Simulation summary

Experiment gives PdCo (phase not stated) an ordered moment of 1.97 μB (for Co, neutron diffraction). According to SCAN, PdCo (Pm3̄m, No. 221) has a N(E) within ~0.2 eV of EF of 0.647 states/eV per atom, an average Fermi velocity of 4.468 10⁵ m/s, a spin polarisation of the electronic states near the Fermi level of -74.15 % and a largest local magnetic moment (spin contribution) of 2.125 Bohr magnetons.
At the vdW-DF2 level, PAt₃ (R3̄, No. 148) (remark: doubtful: it relaxed to a cell whose proportions differ from the given one's by over 8%) shows a harmonic average of the effective mass of holes over crystal directions of 2.255 m_0, a Hill shear modulus of 3.88 GPa, an E_VRH of 9.98 GPa, a C11 of 16.59 GPa and a C12 of 6.01 GPa.